Simulation summary

## La3Ni2Cu4 (C2/m)
r²SCAN results
lanthanum 5d occupation number per atom: 2.3
occupied La 5d band center relative to the Fermi level: -2.34 eV
lanthanum 4f occupation number per atom: 0.2
occupied La 4f band center relative to the Fermi level: -1.88 eV
nickel 3d occupation number per atom: 8.9
occupied Ni 3d band center relative to the Fermi level: -1.57 eV

## Na3Sb2ScTe6 (C2/m)
r²SCAN results
r2SCAN band gap without spin-orbit coupling: 1.30 eV

## CCuIrSr2 (P4/mmm)
r²SCAN results
mean atoms-in-molecules (AIM) charge on Sr: 1.39 e
mean atoms-in-molecules (AIM) charge on Ir: -0.68 e
mean atoms-in-molecules (AIM) charge on Cu: -0.88 e
mean atoms-in-molecules (AIM) charge on C: -1.22 e

## PuPtH6 (R-3m)
r²SCAN results
V/N: 9 Å³/atom

## MnPtSbO6 (Pc)
r2SCAN+U results
E_form: -1.4 eV atom⁻¹

## CoNSiY (P4/nmm)
r²SCAN results
yttrium 4d occupation number per atom: 1.7
occupied Y 4d band center relative to the Fermi level: -3.69 eV
cobalt 3d occupation number per atom: 8.0
occupied Co 3d band center relative to the Fermi level: -1.93 eV
silicon 3p occupation number per atom: 2.5
occupied Si 3p band center relative to the Fermi level: -4.12 eV

## NiSiV6 (Pm-3)
r²SCAN results
modulus of rigidity (G): 101 GPa
E: 260 GPa
Poisson's ratio: 0.29
crystallographic density Dx: 6.44 g/cm^3
incompressibility K: 207 GPa
universal anisotropy index A^U: 0.09

## Ir9V2Zn (P4/mmm)
r²SCAN results
elastic tensor component C11: 493 GPa
elastic tensor component C12: 239 GPa
elastic tensor component C13: 242 GPa
elastic tensor component C33: 473 GPa
elastic tensor component C44: 204 GPa
elastic tensor component C66: 234 GPa

## BIr2PdSc (P4/mmm)
r²SCAN results
density of states at the Fermi energy including spin-orbit interaction: 0.13 per eV per atom

## PdPtSi2 (P2_1/m)
r²SCAN results
ratio of absorption cross-section to particle volume for a small sphere suspended in water at wavelengths of 400 to 700 nm: 13 μm²/μm³
ratio of absorption cross-section to particle volume for a small sphere suspended in water at wavelengths of 700 to 1350 nm: 8.3 μm²/μm³

## GeLaMg2Si (I4mm)
r²SCAN results
La-5d N(EF) per eV per La atom: 0.91
La-4f N(EF) per eV per La atom: 0.11
Ge-4s N(EF) per eV per Ge atom: 0.063
Ge-4p N(EF) per eV per Ge atom: 0.33
Si-3p N(EF) per eV per Si atom: 0.34

## Cu4MgNd (F-43m)
r²SCAN results
remark: metallic, and in good metals electrons carry most of the heat
bulk-to-shear modulus ratio: 2.35
longitudinal speed of sound: 4.51 km s⁻¹
transverse speed of sound: 2.35 km s⁻¹
average elastic wave velocity vm: 2.63 km s⁻¹
characteristic Debye temperature Θ: 311 K
minimum lattice thermal conductivity κ_min: 0.81 W m-1 K-1

## BiO3Sc (Pcca)
r²SCAN results
r2SCAN band gap without spin-orbit coupling: 2.79 eV

## RbClF4 (C2/c)
r²SCAN results
E_form: -1.5 eV atom⁻¹

## GdSe3TlZn (Cmcm)
r2SCAN+rVV10 results
nearest-neighbour Zn–Se distance: 2.43 Å
nearest-neighbour Gd–Se distance: 2.88 Å
nearest-neighbour Tl–Se distance: 3.34 Å

## Au6MnPd2 (C2/m)
r²SCAN results
manganese 3d occupation number per atom: 5.4
occupied Mn 3d band center relative to the Fermi level: -3.39 eV
palladium 4d occupation number per atom: 9.5
occupied Pd 4d band center relative to the Fermi level: -2.42 eV
gold 5d occupation number per atom: 9.7
occupied Au 5d band center relative to the Fermi level: -4.37 eV

## BSCCO-2212 (Bi2CaCu2O8Sr2) (Ccc2)
r2SCAN+U+rVV10 results
V/N: 15 Å³/atom

## ScOI (C2/m)
r2SCAN+rVV10 shifted to the HSE06 gap results
refractive index at 589 nm normal to the bc plane: 2.21
b-axis refractive index at 589 nm: 2.21
refractive index along the c axis at 589 nm: 2.31

## C6H9N3OS (P21/c)
r2SCAN+rVV10 shifted to the HSE06 gap results
n (λ = 589 nm, E at 40° to a): 1.75
b-axis refractive index at 589 nm: 1.84
refractive index at 589 nm at 18° to the c axis: 2.03

## Cr8Cu3NiS16 (R3m)
r²SCAN results
E_form: -0.9 eV atom⁻¹

## HfVIr (Imma)
r²SCAN results
elastic tensor component C44: 105 GPa
elastic tensor component C55: 91.3 GPa
elastic tensor component C66: 79.3 GPa

## BCo4Sm (P6/mmm)
r²SCAN results
CIELAB lightness L*: 80
colour parameter a*: 1
CIELAB b*: 3
CIELAB chroma C*: 3

## GaSiTa4 (P4/mcc)
r²SCAN results
V/N: 16 Å³/atom

## Bi2Ge2Pt7Zn (I4/mmm)
HSE results
calculated energy gap including spin-orbit interaction: 0.00 eV

## AcCO (C2/m)
HSE results
calculated lowest direct bandgap: 4.60 eV
calculated energy gap including spin-orbit interaction: 4.51 eV
calculated minimum direct band gap with spin-orbit coupling: 4.60 eV

## Mg3AgSn2 (P4/mmm)
r²SCAN results
ε″ (interband, 3 eV): 7.9
ε″ (interband, 5 eV): 1.8

## Ca2Ga3La (Cmmm)
r²SCAN results
ε″ (interband, 0.5 eV): 72
ε″ (interband, 0.75 eV): 37
ε″ (interband, 1 eV): 28
ε″ (interband, 1.25 eV): 24
ε″ (interband, 1.5 eV): 24
ε″ (interband, 2 eV): 22

## GeMgSe4Tl2 (I-42m)
r2SCAN+rVV10 results
compression modulus: 32 GPa

## Ca2Ga3GeRh4 (P-4m2)
r²SCAN results
nearest-neighbour Rh–Ga distance: 2.46 Å
nearest-neighbour Rh–Ge distance: 2.46 Å
nearest-neighbour Ca–Rh distance: 3.15 Å

## Ac3Na4NpS8 (R-3m)
r2SCAN+rVV10 results
E_form: -2.0 eV atom⁻¹

## C19H16N4O (Cc)
r2SCAN+rVV10 results
electron density-of-states effective mass: 9.3 m_0
300 K effective density of conduction-band states NC: 7.1e+20 cm^-3
splitting between the lowest and second-lowest conduction bands: 0.00 eV
hole mass: 7.8 m_0
hole density-of-states effective mass: 7.2 m_0
effective density of states in the valence band at 300 K: 4.9e+20 cm^-3

## Ba2O5ScY (Cmc2_1)
r²SCAN results
c-axis hole mass mh,c: 4.6 m_0
hole mass along the a-axis: 5.9 m_0
effective mass of holes in the b direction: 11 m_0